Simulation summary

tetragonal bismuth chloride oxide by r2SCAN+rVV10 → LTC in the direction of easiest heat flow at room temperature from the phonon Boltzmann equation at the r2SCAN level 5.30 W m-1 K-1
ZnAl2GeN4 in I-42m, tetragonal by r²SCAN (remark: without LO-TO splitting) → maximum zone-center phonon frequency (no LO-TO splitting) 740 1/cm
Nd2Zn2Ga3 in Cmcm, orthorhombic by r²SCAN → formation enthalpy -0.7 eV/atom
Ag2MgSiTe4 in I-42m, tetragonal by r2SCAN+rVV10 → ρ_calc 5.24 g/cc, energy relative to the most stable decomposition products 29 meV per atom, atomization energy per atom 3.15 eV/atom
NaPaO3 in Pm-3m, (100) surface by r²SCAN → IP 4.1 eV
LuWO4 in P-1, triclinic by r2SCAN+U+rVV10 (remark: without LO-TO splitting) → maximum zone-center phonon frequency (no LO-TO splitting) 846 1/cm
YTa3N6 in P21/m by r²SCAN → calculated direct gap Eg^dir 0.84 eV
Sc3Co4P4 in Immm, orthorhombic by GGA-PBEsol → ρ_calc 5.86 g/cc, energy relative to the most stable decomposition products -12 meV per atom, electronic DOS g(EF) 0.53 per eV per atom
La6TbTe8 in Fm-3m, cubic by r²SCAN → formation enthalpy -1.8 eV/atom
InMoO3 in P-1, triclinic by r2SCAN+U → bulk modulus K 135 GPa
Zr2Ir(310) in I4/mcm, tetragonal by r²SCAN → γ_surf 1.9 J/m^2
YbRu in Pm-3m by r²SCAN → volume 18 Å3/atom